DFT results

compound; space group; system; method; remark; result
Al2GaCu5; I4/mmm, No. 139; (100) surface, 10.5 Å film; r2SCAN+SOC; doubtful: it includes the strain energy of another functional's geometry; surface energy 1.19 J/m2
NbZr2Hf2N5; C2, No. 5; substitutional Na on the Zr site (site 1 of 2), 1 in 6; r2SCAN+SOC; -; density of states within about 0.4 eV of the Fermi energy 0.268 states/eV per atom
BaAg2Te2; Pnma; (010) surface, 4.6 Å film; r2SCAN; doubtful: it includes the strain energy of another functional's geometry; surface energy 0.39 J/m2
InN; F-43m, No. 216; substitutional Cr on the In site, 1 in 16; MACE-MPA-0 (machine-learned potential); -; substitution energy E_sub 0.17 eV
WCaO4; P2/c, No. 13; (010) surface, 5.8 Å film; MGGAC; -; conduction band minimum below the vacuum level 2.96 eV
K2H2VOF5; C2/c; neutral O vacancy, 44-atom cell; PBEsol; -; "net spin magnetisation per cell 8 μB; largest local magnetic moment (spin contribution) 1.626 μB"
D019 Co3W; P6_3/mmc, No. 194; substitutional Y on the W site, 1 in 6; r2SCAN; doubtful: it includes the strain energy of another functional's geometry; substitution energy E_sub 0.83 eV
BiHgRbBr6; P312, No. 149; neutral interstitial F, 27-atom cell, from the pure elements; HSE06; doubtful: it includes the strain energy of another functional's geometry; E_form -1.11 eV
SnZn3CdO6; R3m, No. 160; neutral Cd-on-Zn antisite defect (site 3 of 3), 33-atom cell, from the pure elements; r2SCAN; -; E_form 0.46 eV
Ti6PtSn2; P-62m; neutral Pt-on-Ti antisite (14-fold site), 27-atom cell; rev-vdW-DF2; -; density of states within about 0.4 eV of the Fermi energy 1.091 states/eV per atom
L12 Ni3Ge; Pm-3m, No. 221; -; HSE06; -; "density of states within about 0.2 eV of the Fermi energy 0.363 states/eV per atom; avg. Fermi velocity vF 1.879 10⁵ m/s"
Pb2CaO2Cl2; -; substitutional Sn on the Pb site in a sheet, 1 in 10; r2SCAN; doubtful; conduction band minimum below the vacuum level 2.98 eV
MoTa3As4P4; Cm, No. 8; substitutional W on the Ta site (next to 5 As, 3 P and 3 Ta), 1 in 9; HSE06; -; density of states within about 0.4 eV of the Fermi energy 0.276 states/eV per atom
CuTiZr; P4/nmm, No. 129; (100) surface, 4.6 Å film; HISS; -; calculated VBM–CBM gap 0.00 eV
CaTi2N3; Immm; (010) surface, 6.2 Å film; mBEEF; -; density of states within about 0.2 eV of the Fermi energy 0.318 states/eV per atom
PtNb8; -; (110)-oriented slab, about 14 Å thick, with Mo for the outermost Nb; r2SCAN; -; work function 4.74 eV